Relaxed structures from a DFT study of interstitial C near the interface of nitrided SiO2 on the polar faces of 4H-SiC

They can include metastable forms and reference structures, such as a clean host or a free molecule. Learned potentials proposed many of the starting structures, and made any amorphous part.

A periodic cell (C84H3N13O62Si122), relaxed in HSE06:
284
Lattice="11.0972 0 0 -0.4268 11.089 0 -0.4669 -0.38 26.8402" pbc="T T T"
C 7.979 0.729 0.569
C 2.026 2.095 0.743
C 3.283 7.322 0.705
C 0.198 7.975 0.689
C 10.121 2.971 0.824
C 6.333 6.554 0.767
C 1.2 5.094 0.898
N 8.357 8.824 0.921
N 5.389 9.606 0.903
N 10.531 11.008 0.93
N 4.993 1.418 0.959
N 7.082 3.647 0.997
N 4.178 4.323 1.01
N 9.233 5.862 1.038
N 2.433 10.289 0.974
Si 9.716 1.17 1.341
Si 5.014 7.892 1.309
Si 1.978 8.586 1.345
Si 10.032 9.323 1.317
Si 7.088 10.045 1.289
Si 1.563 0.363 1.393
Si 6.669 1.942 1.374
Si 3.746 2.629 1.401
Si 8.033 7.115 1.435
Si 4.122 10.8 1.395
Si 0.754 3.367 1.455
Si 8.764 4.174 1.455
Si 5.828 4.817 1.461
Si 2.93 5.555 1.457
Si -0.177 6.287 1.492
C 9.66 1.18 3.242
C 4.97 7.819 3.221
C 1.967 8.542 3.246
C 10.103 9.284 3.233
C 7.105 10.076 3.212
C 1.552 0.428 3.279
C 6.687 1.904 3.267
C 3.687 2.638 3.292
C 0.722 3.378 3.322
C 8.809 4.132 3.323
C 5.832 4.876 3.327
C 2.856 5.61 3.322
C -0.144 6.334 3.343
C 7.956 7.103 3.307
C 4.115 10.782 3.277
Si 6.249 0.189 3.9
Si 3.258 0.918 3.921
Si 0.273 1.653 3.916
Si 8.381 2.4 3.915
Si 5.398 3.136 3.924
Si 2.425 3.877 3.942
Si 10.522 4.608 3.948
Si 7.533 5.374 3.944
Si 4.555 6.111 3.927
Si 1.564 6.836 3.929
Si 9.666 7.586 3.929
Si 6.673 8.346 3.881
Si 3.682 9.055 3.881
Si 0.697 9.789 3.896
Si 8.813 10.536 3.87
C 6.236 0.195 5.798
C 3.248 0.93 5.813
C 0.261 1.667 5.809
C 8.373 2.407 5.809
C 5.386 3.147 5.814
C 2.405 3.891 5.825
C 10.513 4.625 5.828
C 7.523 5.377 5.823
C 4.538 6.121 5.812
C 1.55 6.852 5.817
C 9.655 7.595 5.815
C 6.658 8.341 5.784
C 3.673 9.063 5.785
C 0.691 9.801 5.796
C 8.8 10.542 5.777
Si 1.541 0.437 6.434
Si 9.651 1.174 6.426
Si 6.664 1.915 6.432
Si 3.676 2.654 6.441
Si 0.695 3.393 6.442
Si 8.798 4.137 6.431
Si 5.81 4.881 6.428
Si 2.83 5.623 6.436
Si -0.162 6.361 6.432
Si 7.94 7.109 6.426
Si 4.955 7.846 6.423
Si 1.97 8.577 6.433
Si 10.079 9.322 6.426
Si 7.089 10.06 6.419
Si 4.101 10.788 6.428
C 1.532 0.45 8.326
C 9.645 1.183 8.313
C 6.65 1.925 8.318
C 3.659 2.662 8.326
C 0.683 3.404 8.327
C 8.785 4.149 8.307
C 5.791 4.887 8.307
C 2.815 5.628 8.317
C -0.174 6.373 8.312
C 7.93 7.115 8.312
C 4.942 7.85 8.308
C 1.959 8.589 8.326
C 10.071 9.335 8.315
C 7.078 10.068 8.311
C 4.089 10.797 8.326
Si 10.061 2.914 8.931
Si 7.072 3.658 8.927
Si 4.085 4.389 8.945
Si 1.104 5.142 8.941
Si 9.215 5.878 8.932
Si 6.215 6.616 8.933
Si 0.245 8.1 8.949
Si 8.362 8.845 8.937
Si 10.929 -0.034 8.966
Si 7.938 0.702 8.952
Si 4.937 1.438 8.956
Si 1.954 2.167 8.974
Si 3.238 7.353 8.952
Si 5.37 9.566 8.953
Si 2.377 10.314 8.971
C 7.935 0.718 10.849
C 10.045 2.928 10.805
C 7.057 3.671 10.804
C 4.069 4.39 10.83
C 1.093 5.157 10.823
C 9.208 5.888 10.82
C 6.202 6.617 10.819
C 3.224 7.353 10.846
C 0.228 8.115 10.843
C 8.354 8.861 10.822
C -0.172 -0.019 10.874
C 4.918 1.452 10.85
C 1.932 2.176 10.884
C 5.357 9.564 10.853
C 2.364 10.322 10.879
Si 6.634 1.954 11.437
Si 0.638 3.438 11.43
Si 8.764 4.156 11.412
Si 5.77 4.889 11.433
Si 7.916 7.13 11.401
Si 9.655 1.224 11.486
Si 3.63 2.688 11.508
Si 2.8 5.619 11.462
Si -0.181 6.388 11.463
Si 4.926 7.827 11.491
Si 1.936 8.584 11.469
Si 10.052 9.355 11.481
Si 7.066 10.08 11.457
Si 4.083 10.811 11.466
Si 1.517 0.458 11.57
C 7.901 7.139 13.247
C 6.62 1.966 13.3
C 0.583 3.497 13.273
C 8.728 4.169 13.287
C 5.759 4.891 13.317
C 2.803 5.604 13.343
C 1.934 8.574 13.342
C 7.059 10.092 13.337
C 4.085 10.811 13.347
C 9.675 1.257 13.391
C 3.597 2.711 13.421
C -0.187 6.423 13.366
C 4.91 7.806 13.419
C 10.026 9.384 13.392
C 1.517 0.455 13.574
Si 7.452 5.42 13.815
Si 6.211 0.24 13.933
Si 8.331 2.457 13.918
Si 10.383 4.723 13.945
Si 9.572 7.658 13.914
Si 3.642 9.087 13.916
Si 3.27 0.964 14.039
Si 5.35 3.193 13.983
Si 2.228 3.961 14.033
Si 1.574 6.82 13.994
Si 6.638 8.351 13.961
Si 8.745 10.63 13.967
Si 0.295 1.855 14.106
Si 4.485 6.041 14.053
Si 0.633 9.733 14.096
O 7.506 5.554 15.437
H 6.666 8.35 15.437
O 3.457 9.107 15.545
O 8.335 2.277 15.557
O 10.014 4.98 15.568
N 9.343 7.638 15.624
O 8.528 10.8 15.605
N 6.286 0.458 15.673
O 3.616 1.014 15.651
N 5.361 3.127 15.738
O 4.533 5.66 15.686
N 1.955 6.763 15.72
C 1.39 3.956 15.824
N 0.637 9.168 15.781
C 0.649 2.809 15.863
Si 8.892 6.049 16.132
Si 7.897 0.827 16.178
Si 2.156 8.41 16.203
Si 5.047 1.497 16.283
H 0.067 2.55 16.745
Si 5.001 4.487 16.738
Si -0.539 8.221 16.677
Si 1.214 5.663 16.91
O -0.005 6.766 17.247
O 8.508 6.117 17.677
O 7.936 0.94 17.755
O 3.905 3.88 17.834
O 6.081 5.121 17.772
O 2.369 8.473 17.763
O 4.945 1.512 17.899
O 10.115 8.957 18.052
Si 7.1 6.153 18.47
O 1.48 5.423 18.566
O 6.432 7.635 18.562
O 0.508 0.177 18.698
Si 3.995 2.531 18.75
O 2.559 1.809 18.954
Si 7.764 0.255 19.195
Si 10.185 10.075 19.203
O 6.134 10.248 19.193
Si 2.594 8.705 19.317
O 8.705 10.573 19.498
Si 1.838 0.517 19.571
O 4.15 8.442 19.626
Si 5.74 8.709 19.564
O 2.336 10.269 19.645
O 7.587 5.698 19.931
Si 0.866 6.165 19.927
O 10.323 5.984 20.046
O 1.542 7.665 19.992
O 7.618 1.513 20.186
O 4.612 2.752 20.222
Si 8.963 5.369 20.721
O -0.339 9.618 20.676
O 9.043 3.74 20.841
O 1.353 0.768 21.108
O 6.266 8.427 21.055
Si 8.017 2.582 21.335
O 1.327 5.564 21.378
Si 5.181 2.56 21.718
O 6.627 3.288 21.799
Si 0.231 10.587 21.863
O 5.48 1.019 22.133
O 7.705 10.371 22.096
O 8.701 5.992 22.189
Si 6.684 9.163 22.41
O 8.699 1.777 22.565
O 10.57 -0.02 22.823
O 4.101 3.085 22.784
O 1.317 9.893 22.839
Si 9.014 0.259 23.028
Si 1.382 5.737 22.981
O 5.423 9.776 23.21
O 7.429 8.083 23.298
Si 7.828 6.54 23.419
O 2.391 6.912 23.442
Si 5.348 0.187 23.513
O 1.946 4.348 23.547
O 6.486 5.667 23.68
O -0.001 6.06 23.75
O 3.796 0.165 23.872
Si 3.285 3.636 24.056
Si 2.089 10.346 24.191
O 8.62 -0.059 24.581
O 4.631 7.294 24.648
O 8.721 6.55 24.746
O 6.18 0.837 24.763
O 4.295 4.656 24.799
Si 5.37 5.86 24.827
Si 3.038 7.506 24.79
O 2.608 9.036 24.959
O 1.577 0.149 25.149
O 2.712 2.527 25.09
Si 10.187 6.043 25.09
O -0.011 2.177 25.241
O 8.32 2.324 25.352
Si 7.627 0.838 25.519
O 9.986 4.473 25.489
Si 1.469 1.67 25.703
Si 9.76 2.911 25.842
O 2.592 6.705 26.138
O -0.277 7.148 26.139
O 6.152 5.925 26.233
H 0.778 4.715 26.65

A periodic cell (C84H3N13O62Si122, charge -1, net moment 1 μB), relaxed in HSE06:
284
Lattice="11.0972 0 0 -0.4268 11.089 0 -0.4669 -0.38 26.8402" pbc="T T T"
C 7.979 0.73 0.571
C 2.027 2.095 0.741
C 3.284 7.321 0.701
C 0.198 7.973 0.684
C 10.123 2.97 0.824
C 6.333 6.553 0.763
C 1.202 5.094 0.895
N 8.358 8.824 0.918
N 5.391 9.606 0.9
N 10.532 11.007 0.928
N 4.994 1.418 0.957
N 7.084 3.646 0.996
N 4.179 4.323 1.007
N 9.234 5.861 1.034
N 2.435 10.288 0.971
Si 9.718 1.169 1.343
Si 5.014 7.891 1.309
Si 1.98 8.585 1.343
Si 10.033 9.322 1.316
Si 7.089 10.045 1.291
Si 1.565 0.363 1.393
Si 6.67 1.942 1.377
Si 3.748 2.629 1.401
Si 8.033 7.114 1.434
Si 4.123 10.799 1.396
Si 0.755 3.367 1.455
Si 8.765 4.174 1.456
Si 5.829 4.817 1.461
Si 2.931 5.555 1.456
Si -0.176 6.286 1.49
C 9.662 1.179 3.241
C 4.971 7.818 3.219
C 1.969 8.541 3.242
C 10.105 9.283 3.23
C 7.107 10.076 3.211
C 1.555 0.427 3.276
C 6.689 1.904 3.266
C 3.689 2.638 3.289
C 0.724 3.378 3.319
C 8.811 4.132 3.321
C 5.834 4.875 3.325
C 2.858 5.61 3.319
C -0.143 6.334 3.339
C 7.957 7.102 3.303
C 4.118 10.782 3.275
Si 6.251 0.189 3.903
Si 3.26 0.918 3.922
Si 0.275 1.653 3.917
Si 8.383 2.4 3.918
Si 5.4 3.137 3.926
Si 2.428 3.877 3.944
Si 10.524 4.608 3.949
Si 7.535 5.374 3.946
Si 4.557 6.111 3.929
Si 1.566 6.835 3.931
Si 9.667 7.585 3.93
Si 6.675 8.345 3.882
Si 3.684 9.054 3.883
Si 0.699 9.788 3.896
Si 8.815 10.535 3.872
C 6.239 0.195 5.796
C 3.251 0.929 5.81
C 0.264 1.666 5.806
C 8.376 2.407 5.806
C 5.389 3.147 5.811
C 2.408 3.891 5.822
C 10.516 4.625 5.826
C 7.525 5.377 5.822
C 4.541 6.12 5.81
C 1.552 6.851 5.814
C 9.657 7.594 5.812
C 6.661 8.34 5.782
C 3.675 9.063 5.783
C 0.693 9.8 5.792
C 8.803 10.541 5.775
Si 1.543 0.436 6.436
Si 9.654 1.173 6.429
Si 6.667 1.916 6.436
Si 3.679 2.654 6.444
Si 0.698 3.393 6.447
Si 8.801 4.138 6.436
Si 5.813 4.881 6.434
Si 2.832 5.622 6.44
Si -0.16 6.361 6.437
Si 7.943 7.108 6.431
Si 4.958 7.845 6.427
Si 1.972 8.576 6.438
Si 10.083 9.32 6.43
Si 7.092 10.059 6.422
Si 4.103 10.788 6.432
C 1.535 0.448 8.32
C 9.648 1.182 8.309
C 6.655 1.927 8.316
C 3.664 2.663 8.32
C 0.686 3.403 8.324
C 8.789 4.15 8.306
C 5.796 4.886 8.308
C 2.819 5.628 8.314
C -0.172 6.372 8.31
C 7.934 7.113 8.313
C 4.946 7.849 8.306
C 1.961 8.588 8.325
C 10.075 9.333 8.314
C 7.081 10.067 8.308
C 4.092 10.797 8.322
Si 10.063 2.914 8.936
Si 7.079 3.659 8.938
Si 1.107 5.143 8.947
Si 9.221 5.876 8.944
Si 6.218 6.615 8.939
Si 8.365 8.845 8.942
Si 10.932 -0.034 8.971
Si 7.941 0.703 8.955
Si 4.941 1.44 8.96
Si 1.96 2.166 8.976
Si 4.088 4.388 8.95
Si 3.241 7.353 8.957
Si 0.247 8.096 8.959
Si 5.373 9.566 8.956
Si 2.38 10.314 8.975
C 7.936 0.717 10.843
C 4.923 1.455 10.846
C 10.047 2.927 10.801
C 7.068 3.673 10.812
C 4.074 4.391 10.829
C 1.097 5.157 10.819
C 9.216 5.886 10.828
C 6.207 6.617 10.82
C 3.228 7.353 10.842
C 0.231 8.108 10.849
C 8.358 8.86 10.821
C 5.36 9.565 10.85
C -0.17 -0.02 10.869
C 1.94 2.171 10.872
C 2.366 10.323 10.873
Si 6.639 1.955 11.444
Si 0.646 3.432 11.428
Si 8.78 4.155 11.445
Si 5.775 4.888 11.441
Si 7.923 7.128 11.408
Si 9.657 1.224 11.493
Si 3.63 2.689 11.518
Si 2.803 5.619 11.469
Si -0.175 6.378 11.493
Si 4.929 7.828 11.495
Si 1.941 8.584 11.474
Si 10.056 9.354 11.486
Si 7.069 10.081 11.458
Si 4.084 10.815 11.467
Si 1.518 0.46 11.578
C 0.605 3.482 13.236
C 7.908 7.139 13.248
C 6.627 1.969 13.303
C 8.76 4.173 13.32
C 5.767 4.891 13.318
C 2.811 5.614 13.336
C 1.94 8.578 13.338
C 7.061 10.093 13.334
C 4.085 10.82 13.339
C 9.673 1.254 13.382
C 3.598 2.717 13.421
C -0.177 6.413 13.397
C 4.914 7.81 13.418
C 10.028 9.382 13.389
C 1.511 0.453 13.561
Si 7.464 5.416 13.826
Si 6.21 0.243 13.928
Si 8.346 2.461 13.926
Si 9.582 7.653 13.918
Si 3.644 9.098 13.911
Si 3.256 0.976 14.036
Si 5.347 3.191 13.981
Si 10.458 4.69 14.045
Si 1.586 6.82 14.007
Si 6.643 8.352 13.958
Si 8.75 10.634 13.962
Si 0.297 1.884 14.124
Si 2.207 3.986 14.062
Si 4.486 6.041 14.052
Si 0.639 9.743 14.086
O 7.455 5.608 15.444
H 6.665 8.361 15.434
O 3.465 9.146 15.538
O 3.614 1.007 15.647
O 8.316 2.271 15.564
O 9.922 4.978 15.618
N 9.329 7.663 15.625
O 8.523 10.796 15.602
N 6.279 0.449 15.67
N 5.359 3.123 15.74
C 1.343 4.062 15.745
O 4.545 5.667 15.686
N 1.998 6.805 15.718
C 0.665 2.766 15.789
N 0.64 9.187 15.774
Si 8.849 6.082 16.141
Si 7.891 0.819 16.172
Si 2.167 8.44 16.198
Si 5.04 1.492 16.276
H 0.297 2.388 16.738
Si 4.986 4.484 16.732
Si -0.529 8.227 16.662
Si 1.213 5.64 16.83
O 0.015 6.78 17.213
O 8.474 6.18 17.688
O 7.922 0.919 17.754
O 6.067 5.117 17.776
O 2.387 8.546 17.758
O 4.932 1.495 17.895
O 3.912 3.874 17.85
O 10.128 8.957 18.05
O 1.458 5.414 18.532
Si 7.068 6.159 18.474
O 6.382 7.631 18.588
O 0.487 0.188 18.716
Si 3.991 2.522 18.744
O 2.552 1.811 18.973
Si 7.753 0.241 19.192
Si 10.175 10.069 19.2
O 6.111 10.247 19.219
Si 2.568 8.719 19.319
O 8.687 10.546 19.5
Si 1.818 0.528 19.583
Si 5.706 8.71 19.587
O 4.117 8.453 19.672
O 2.306 10.276 19.686
O 7.565 5.691 19.934
Si 0.851 6.157 19.876
O 10.305 5.98 20.03
O 1.511 7.666 19.961
O 7.62 1.501 20.189
O 4.617 2.728 20.221
Si 8.951 5.367 20.704
O -0.355 9.62 20.683
O 9.036 3.738 20.839
O 1.325 0.784 21.122
O 6.243 8.425 21.077
Si 8.018 2.575 21.329
O 1.312 5.574 21.349
Si 5.183 2.544 21.713
O 6.627 3.274 21.805
Si 0.22 10.588 21.864
O 5.482 1.004 22.14
O 7.697 10.368 22.106
O 8.696 5.988 22.18
Si 6.678 9.16 22.424
O 8.704 1.774 22.564
O 10.565 -0.035 22.843
O 4.104 3.069 22.784
O 1.315 9.897 22.836
Si 1.377 5.738 22.948
Si 9.01 0.257 23.032
O 5.429 9.773 23.243
O 7.432 8.079 23.305
Si 7.828 6.534 23.411
O 2.385 6.907 23.431
Si 5.348 0.185 23.525
O 1.947 4.347 23.513
O 6.483 5.665 23.677
O 0.001 6.054 23.741
O 3.795 0.162 23.884
Si 3.279 3.635 24.04
Si 2.085 10.344 24.189
O 8.612 -0.057 24.587
O 4.625 7.292 24.639
O 8.722 6.538 24.739
O 6.174 0.846 24.773
O 4.286 4.658 24.786
Si 5.364 5.859 24.82
Si 3.03 7.5 24.78
O 2.597 9.029 24.954
O 2.699 2.535 25.081
Si 10.191 6.04 25.081
O 1.576 0.148 25.151
O -0.015 2.171 25.24
O 8.318 2.328 25.354
Si 7.623 0.843 25.524
O 9.994 4.471 25.487
Si 1.467 1.67 25.701
Si 9.76 2.91 25.842
O 2.591 6.701 26.133
O -0.277 7.147 26.131
O 6.143 5.922 26.227
H 0.781 4.714 26.647

A periodic cell (C84H3N13O62Si122, charge -1, net moment 1 μB), relaxed in HSE06:
284
Lattice="11.0972 0 0 -0.4268 11.089 0 -0.4669 -0.38 26.8402" pbc="T T T"
C 7.992 0.718 0.569
C 2.035 2.079 0.734
C 3.289 7.302 0.689
C 0.204 7.956 0.678
C 10.134 2.955 0.826
C 6.335 6.533 0.754
C 1.217 5.074 0.89
N 8.373 8.804 0.911
N 5.407 9.585 0.894
N 10.546 10.987 0.924
N 5.009 1.396 0.954
N 7.098 3.625 0.998
N 4.196 4.301 1
N 9.247 5.838 1.03
N 2.452 10.268 0.966
Si 9.733 1.151 1.336
Si 5.025 7.87 1.299
Si 1.993 8.565 1.337
Si 10.047 9.302 1.313
Si 7.105 10.026 1.282
Si 1.58 0.343 1.384
Si 6.685 1.921 1.377
Si 3.762 2.607 1.391
Si 2.947 5.534 1.447
Si 8.045 7.091 1.419
Si 4.14 10.777 1.39
Si 0.769 3.349 1.451
Si 8.778 4.152 1.458
Si 5.844 4.796 1.457
Si -0.161 6.265 1.482
C 9.684 1.153 3.236
C 4.991 7.793 3.212
C 1.99 8.515 3.237
C 10.126 9.257 3.225
C 7.129 10.05 3.205
C 1.578 0.4 3.269
C 6.711 1.877 3.265
C 3.712 2.612 3.282
C 0.747 3.353 3.315
C 8.832 4.106 3.321
C 5.856 4.85 3.321
C 2.882 5.585 3.312
C -0.121 6.308 3.332
C 7.977 7.076 3.293
C 4.141 10.754 3.271
Si 6.276 0.161 3.899
Si 3.285 0.891 3.913
Si 0.299 1.625 3.909
Si 8.408 2.373 3.913
Si 5.425 3.11 3.919
Si 2.453 3.851 3.934
Si 10.548 4.582 3.943
Si 7.558 5.348 3.941
Si 4.582 6.084 3.923
Si 1.589 6.808 3.924
Si 9.689 7.558 3.921
Si 6.697 8.318 3.875
Si 3.707 9.026 3.878
Si 0.722 9.759 3.889
Si 8.839 10.507 3.866
C 6.273 0.161 5.794
C 3.285 0.897 5.802
C 0.297 1.632 5.796
C 8.41 2.374 5.802
C 5.427 3.116 5.804
C 2.443 3.858 5.813
C 10.548 4.592 5.819
C 7.558 5.346 5.818
C 4.576 6.087 5.805
C 1.585 6.816 5.809
C 9.687 7.56 5.805
C 6.694 8.306 5.777
C 3.707 9.028 5.781
C 0.725 9.763 5.784
C 8.835 10.506 5.77
Si 1.577 0.398 6.42
Si 9.689 1.137 6.419
Si 6.702 1.883 6.431
Si 3.72 2.623 6.43
Si 0.733 3.359 6.432
Si 8.834 4.105 6.428
Si 5.85 4.848 6.432
Si 2.87 5.588 6.432
Si -0.129 6.327 6.428
Si 7.977 7.074 6.43
Si 4.992 7.81 6.425
Si 2.003 8.54 6.433
Si 10.116 9.283 6.426
Si 7.126 10.023 6.418
Si 4.137 10.753 6.425
C 1.577 0.401 8.298
C 9.688 1.139 8.298
C 6.698 1.889 8.312
C 3.719 2.629 8.305
C 0.733 3.363 8.309
C 8.83 4.111 8.299
C 5.845 4.849 8.311
C 2.869 5.59 8.306
C -0.134 6.332 8.302
C 7.978 7.073 8.316
C 4.991 7.808 8.307
C 1.998 8.544 8.323
C 10.116 9.289 8.314
C 7.123 10.023 8.305
C 4.133 10.757 8.316
Si 7.981 0.659 8.944
Si 2.02 2.115 8.931
Si 10.105 2.871 8.914
Si 7.127 3.62 8.943
Si 1.155 5.111 8.924
Si 9.264 5.833 8.946
Si 6.268 6.576 8.947
Si 8.409 8.802 8.948
Si -0.121 -0.078 8.957
Si 4.987 1.398 8.952
Si 4.141 4.352 8.952
Si 3.285 7.314 8.953
Si 0.286 8.047 8.964
Si 5.415 9.526 8.952
Si 2.421 10.27 8.966
C 7.979 0.668 10.83
C 4.978 1.406 10.84
C 2.027 2.108 10.802
C 10.106 2.876 10.774
C 7.131 3.626 10.825
C 4.146 4.357 10.84
C 1.159 5.122 10.788
C 9.264 5.832 10.836
C 6.269 6.577 10.833
C 3.278 7.315 10.839
C 8.408 8.812 10.834
C 5.406 9.522 10.845
C -0.118 -0.069 10.857
C 0.271 8.043 10.864
C 2.41 10.272 10.866
Si 0.744 3.37 11.305
Si 6.688 1.906 11.443
Si 7.983 7.08 11.438
Si 1.573 0.425 11.546
Si 9.696 1.171 11.457
Si 3.695 2.646 11.495
Si 8.85 4.1 11.454
Si 5.856 4.852 11.473
Si 2.86 5.585 11.464
Si -0.131 6.3 11.512
Si 4.981 7.787 11.49
Si 1.98 8.534 11.477
Si 10.112 9.306 11.495
Si 7.113 10.034 11.458
Si 4.127 10.765 11.464
C 0.774 3.369 13.064
C 9.693 1.193 13.336
C 6.669 1.915 13.304
C 2.871 5.583 13.335
C 7.988 7.093 13.292
C 1.964 8.526 13.336
C 7.099 10.044 13.336
C 4.116 10.761 13.341
C 3.679 2.676 13.402
C 8.857 4.09 13.35
C 5.887 4.863 13.373
C -0.14 6.274 13.448
C 4.971 7.769 13.403
C 10.101 9.335 13.399
C 1.56 0.441 13.539
Si 6.237 0.193 13.933
Si 8.382 2.389 13.927
Si 7.623 5.37 13.911
Si 3.672 9.025 13.914
Si 3.307 0.94 14.015
Si 0.278 1.845 13.988
Si 5.415 3.159 13.99
Si 2.284 3.926 13.994
Si 10.646 4.41 13.986
Si 4.553 6.009 14.035
Si 1.599 6.765 14.023
Si 9.669 7.6 13.967
Si 6.695 8.301 13.964
Si 8.792 10.574 13.958
Si 0.713 9.744 14.099
H 6.704 8.3 15.442
C 0.13 3.117 15.461
O 7.831 5.509 15.525
O 3.489 8.996 15.525
O 3.621 0.998 15.634
O 8.337 2.206 15.563
C 1.239 4.115 15.627
O 8.535 10.76 15.589
N 6.279 0.42 15.674
N 5.376 3.113 15.749
O 4.545 5.667 15.668
N 1.777 6.787 15.737
N 9.476 7.759 15.668
N 0.751 9.359 15.82
Si 7.894 0.763 16.182
Si 5.045 1.478 16.279
H 10.604 2.952 16.331
Si 2.164 8.38 16.261
Si 8.949 6.299 16.409
O 10.24 5.338 16.551
Si 4.986 4.493 16.725
Si -0.496 8.539 16.722
Si 0.782 5.745 16.851
O 0.194 7.329 17.529
O 6.083 5.169 17.716
O 8.204 6.746 17.749
O 7.892 0.854 17.764
O 3.912 3.904 17.837
O 2.69 8.412 17.768
O 4.901 1.504 17.894
O 9.961 9.41 17.931
O 1.167 5.385 18.495
Si 6.864 6.324 18.52
Si 3.961 2.548 18.729
O 5.945 7.644 18.718
O 0.228 0.556 18.853
O 2.492 1.904 18.915
Si 7.62 0.289 19.239
Si 10.032 10.318 19.24
Si 2.454 8.774 19.296
O 5.97 10.309 19.29
O 2.017 10.333 19.36
Si 1.696 0.666 19.538
Si 5.492 8.812 19.738
O 8.533 10.626 19.677
Si 0.678 6.239 19.815
O 7.423 5.76 19.922
O 1.398 7.721 19.928
O 10.133 6.099 20.006
O 3.907 8.723 20.006
O 7.468 1.606 20.158
O 4.571 2.722 20.213
O -0.398 9.765 20.648
Si 8.814 5.447 20.689
O 8.916 3.818 20.814
O 1.431 0.832 21.145
O 6.194 8.48 21.148
Si 7.92 2.644 21.317
O 1.161 5.645 21.299
Si 5.116 2.556 21.716
O 6.537 3.324 21.837
Si 0.219 10.677 21.852
O 5.437 1.026 22.168
O 8.597 6.05 22.175
O 7.669 10.396 22.167
O 8.636 1.826 22.524
Si 6.65 9.197 22.497
O 10.557 0.095 22.807
O 4.01 3.073 22.756
O 1.272 9.929 22.831
Si 1.292 5.769 22.894
Si 8.993 0.328 23.023
O 5.402 9.809 23.315
O 1.864 4.366 23.442
Si 7.766 6.557 23.441
O 2.329 6.905 23.412
O 7.391 8.111 23.386
Si 5.315 0.221 23.563
O 6.42 5.682 23.671
O -0.067 6.087 23.718
O 3.763 0.179 23.925
Si 3.189 3.663 23.999
Si 2.049 10.35 24.188
O 8.627 0.016 24.588
O 4.574 7.302 24.637
O 4.202 4.679 24.747
O 6.157 0.889 24.797
Si 5.299 5.862 24.809
O 8.668 6.502 24.763
Si 2.976 7.494 24.762
O 2.54 9.021 24.939
O 2.63 2.567 25.055
Si 10.158 6.043 25.075
O 1.541 0.144 25.158
O -0.048 2.156 25.239
O 8.289 2.374 25.374
Si 7.615 0.876 25.53
O 10.011 4.473 25.492
Si 1.437 1.669 25.695
Si 9.749 2.919 25.848
O 2.56 6.694 26.125
O -0.295 7.146 26.123
O 6.092 5.891 26.212
H 0.791 4.697 26.641
